DFT results

HSE06 gives a neutral iridium monovacancy (site 2 of 3) in V2Ru3Ir3 [Pm] (32-site supercell, all Δμ = 0 relative to the elemental phases) (remark: doubtful: it includes the strain energy of another functional's geometry) a formation enthalpy of 3.61 eV.
r²SCAN gives a neutral O vacancy in La2Sc2In2O [I4/mmm] (35-atom cell, from the pure elements) a formation enthalpy of 6.65 eV.
HSE06+D3(BJ) predicts that a neutral indium antisite on the gallium site (site 2 of 3) in In3Ga3Se5Te [P3m1] (48-site supercell, all Δμ = 0 relative to the elemental phases) (remark: doubtful: it includes the strain energy of another functional's geometry) has a formation enthalpy of 0.01 eV.
HSE06 predicts that a neutral lanthanum antisite on the titanium site in SrLaTi2O6 [I-42m] (40-site supercell, all Δμ = 0 relative to the elemental phases) (remark: doubtful: it includes the strain energy of another functional's geometry) has a formation enthalpy of 2.33 eV.
HSE06 gives a neutral platinum monovacancy in TiPtPd [Pnma] (24-site supercell, all Δμ = 0 relative to the elemental phases) (remark: doubtful: it includes the strain energy of another functional's geometry) a formation enthalpy of 2.97 eV.
HSE06 predicts that a neutral bromine monovacancy in Cd3AsCl2Br [Pm] (28-site supercell, all Δμ = 0 relative to the elemental phases) (remark: doubtful: it includes the strain energy of another functional's geometry) has a formation enthalpy of 3.53 eV.
r²SCAN gives a neutral platinum antisite on the magnesium site (10-fold site) in Mg4YPt5 [P4/mmm] (40-site supercell, all Δμ = 0 relative to the elemental phases) a formation enthalpy of 1.33 eV.
GGA-PBEsol predicts that a neutral Ga-on-Al antisite (next to 4 Sb) in Ga4Al2AsSb5 [P1] (36-atom cell, from the pure elements) has a formation enthalpy of -0.03 eV.
HSE06 gives a neutral interstitial copper atom in Fe2P2O7 [P2_1/c] (44-site supercell, all Δμ = 0 relative to the elemental phases) (remark: doubtful: it includes the strain energy of another functional's geometry) a formation enthalpy of 4.00 eV.
r2SCAN+D3(BJ)-ATM gives a neutral V vacancy (6-fold site) in MgV4O10 [P-1] (30-atom cell, from the pure elements) (remark: doubtful: it includes the strain energy of another functional's geometry) a formation enthalpy of 8.65 eV.
GGA-PBEsol predicts that a neutral manganese antisite on the cobalt site in Mn2CoPtNi2Al2 [P-4m2] (32-site supercell, all Δμ = 0 relative to the elemental phases) (remark: doubtful) has a formation enthalpy of 0.53 eV.
optB88-vdW predicts that a neutral platinum antisite on the gallium site in Rh6PtGa [C2/m] (32-site supercell, all Δμ = 0 relative to the elemental phases) (remark: doubtful: it includes the strain energy of another functional's geometry) has a formation enthalpy of 0.96 eV.